Calculated properties

| formula | space group | system | theory | remark | electron band mass [m₀] |
|---|---|---|---|---|---|
| SrI2 | Fm-3m | +3% biaxial strain in the (001) plane, other dimensions held | PBE+D3(BJ) | doubtful | 0.54 |
| bismuth indium gallium selenide (BiIn2GaSe6) | R3 | applied [11-20]–[0001] shear of +1.8% | PBE+D3(BJ) | - | 0.24 |
| Mo4SeTe7 | P3m1 | - | GGA-PBEsol | doubtful | 0.81 |
| mercury zinc telluride (Hg2ZnTe3) | C2 | - | GGA-PBE | - | 0.23 |
| lithium tantalum vanadium oxide (Li2TaVO6) | R-3 | - | GGA-PBEsol | - | 0.60 |
| Al4PAs3 | Pm | - | TPSS | - | 0.31 |
| GeSe (germanium selenide) | - | two-dimensional structure, +3% in-plane biaxial strain | PW91 | - | 0.26 |
| LaTaO4 (lanthanum tantalate) | P2/c | ε_[001] = +0.5%, uniaxial | r²SCAN | - | 1.64 |
| H2SO3 | P1 | same cell size and shape as H2SeO3 | rev-vdW-DF2 | - | 1.48 |
| TiSiO4 (titanium orthosilicate) | P21/c | same cell size and shape as SnSiO4 | GGA-PBEsol | - | 2.07 |
| NiO (nickel oxide) | R-3m | - | GGA-PBEsol | doubtful: the k-points may have missed a band edge, or a crossing of bands | 0.91 |
| PbGeSi2O8 | P3m1 | - | PBEsol+U | - | 0.56 |
| Sr2Ca2As2O | Imm2 | - | GGA-PBEsol | - | 0.25 |
| ZnSiO3 | Ibam | - | r²SCAN | - | 0.47 |
| orthorhombic magnesium germanium nitride | Pna21 | -1% biaxial strain parallel to (001) | LDA | - | 0.27 |
| rubidium platinum sulfide (Rb2PtS2) | Immm | ε_[100] = -2.4%, uniaxial | r²SCAN | - | 0.71 |